DFT results

DFT (r2SCAN) run on Cu substituting for Sc at the coincidence interface of Al3Sc(111) with Ti-terminated TiN(111), one solute atom per 0.87 nm², matched at 1:4 surface cells, rotated by 0°, TiN strained by -3.4% and -3.4% (remark: not checked against measurements; an idealized interface, with no sites tried inside the TiN; the conductor would break within itself first) finished: free-surface segregation energy E_seg^FS (solute on the TiN fracture surface, referenced to a substitutional site in bulk Al3Sc, negative if bound) = 0.25 eV